Simulation summary

Task: estimate the MS1 result for Co2Si2TaTi (Amm2) ((010)-plane biaxial strain: -1.2%).
Answer: density of states within about 0.2 eV of the Fermi level 0.667 states/eV per atom, energy relative to the unstrained cell 2.059 meV/atom and mean in-plane stress, positive in tension -1.669 GPa

Q: What does r2SCAN+D3(BJ) give for HfNV2 (P4/nmm)?
A: The volume is 12.6 Å³/atom.

Task: estimate the r2SCAN+SOC result for Ag2AuMnS4 (I-42m).
Answer: magnetic moment 0.26 μB/atom

Task: estimate the r²SCAN result for Ba2LaO6Ta (C2/m) ((001)-plane biaxial strain: -2%).
Answer: volume 15.9 Å³/atom

Q: What does r²SCAN give for Ca2CdO6Se (R-3) (remark: without LO-TO splitting)?
A: The highest zone-center phonon is 712 cm-1.

Task: estimate the MACE-MPA-0 (machine-learned potential) result for FeHfIrZn (F-43m) (using the TiFeIrZn cell parameters) (remark: without LO-TO splitting).
Answer: highest zone-center phonon 229 cm-1

Q: What does SCAN+rVV10 give for SbTiZr2 (P4/mmm)?
A: The volume is 20.3 Å³/atom.

Task: estimate the DFT-LDA result for ordered Ga0.25Al0.75 (Cmmm) (remark: doubtful).
Answer: mean Fermi velocity 11.94 10⁵ m/s

Q: What does DFT-LDA give for KAuF6 (R-3m)?
A: The computed band gap is 1.63 eV.

Task: estimate the GGA-PBEsol result for Co4Cr3Zn (R-3m).
Answer: lowest optical phonon at the zone centre (negative if imaginary) 129.0 cm⁻¹

Q: What does r²SCAN give for InMgPt2 (I4/mmm) ((001)-plane biaxial strain: +3%)?
A: The lowest optical phonon at the zone centre (negative if imaginary) is 71.37 cm⁻¹.

Q: What does PBEsol0 give for Al3As4GaInP (Cm)?
A: The volume is 22.9 Å³/atom.

Q: What does DD-PBE0 give for Cd2Zn2S3Se (Pmm2)?
A: The computed band gap is 2.31 eV.

Q: What does HSE give for NV6 (P-31m) (using the Mn6N cell parameters) (remark: without LO-TO splitting)?
A: The highest zone-center phonon is 877 cm-1.

Q: What does vdW-DF-cx give for MgMnSi (P4/nmm) (remark: not the ground state)?
A: The computed band gap is 0.00 eV.

Task: estimate the GGA-PBEsol result for defect zincblende P4Si3 ((110)-plane biaxial strain: -1.5%).
Answer: energy relative to the unstrained cell 4.619 meV/atom and mean in-plane stress, positive in tension -2.713 GPa

Task: estimate the r²SCAN result for BaFSe2Y (P4/mmm) (-3% (001) biaxial strain, out-of-plane dimension fixed).
Answer: computed band gap 1.87 eV

Task: estimate the SCAN result for AlAu3 (P-6m2).
Answer: volume 16.9 Å³/atom

Task: estimate the DFT-LDA result for Cu2NiSn4 (C2/m).
Answer: density of states within about 0.2 eV of the Fermi level 0.356 states/eV per atom

Measurements on Nb2O5 (phase not stated) find a band gap of 3.4 eV (approximate).
Q: What does HLE16 give for Nb2O5 (Ama2)?
A: The computed band gap is 2.74 eV.

Task: estimate the r²SCAN result for Au3PdZn4 (P4/mmm) (remark: without LO-TO splitting).
Answer: highest zone-center phonon 177 cm-1

Task: estimate the r²SCAN result for GeLaZr (Fmmm).
Answer: density of states within about 0.4 eV of the Fermi level 1.199 states/eV per atom

Q: What does HSE give for YIr2GeP (I4mm)?
A: The density of states within about 0.2 eV of the Fermi level is 0.271 states/eV per atom.

Task: estimate the r²SCAN result for Ac4Br4S3Se (I-42m).
Answer: mean electronic relative permittivity 4.490, long-wavelength refractive index (mean over directions) 2.119 and birefringence (extraordinary less ordinary index) -0.096

Task: estimate the OFR2 result for Cd5MgTe7Zn (Cm) (remark: doubtful: it includes the strain energy of another functional's geometry).
Answer: energy of mixing from Mg2Cd5Te7 and Zn2Cd5Te7 in the Imm2 structure 0.759 meV/atom

Task: estimate the HSE result for Ag2SnTe4Zn (I-4) ((001)-plane biaxial strain: +2.25%).
Answer: computed band gap 0.85 eV

Q: What does GFN1-xTB (tight binding) give for ordered Ge0.625Si0.375 (R3m) (remark: without LO-TO splitting)?
A: The highest zone-center phonon is 330 cm-1.

Task: estimate the SOGGA result for rocksalt scandium monosulfide (Fm-3m) (-1.5% uniaxial deformation along [001]) (remark: without LO-TO splitting).
Answer: highest zone-center phonon 367 cm-1

Task: estimate the r²SCAN result for Al3BP4 (Pmm2).
Answer: volume 18.1 Å³/atom

Q: What does GGA-PBEsol give for Nb5Cr (Cmmm) (at 15 GPa) (remark: without LO-TO splitting)?
A: The highest zone-center phonon is 275 cm-1.

Q: What does DFT-LDA give for S2SeSn2Te (P3m1) (+1% uniaxial deformation along [1-100])?
A: The density of states within about 0.2 eV of the Fermi level is 0.231 states/eV per atom.

Task: estimate the GGA-PBEsol result for Ag2BInS4 (I-4).
Answer: volume 19.6 Å³/atom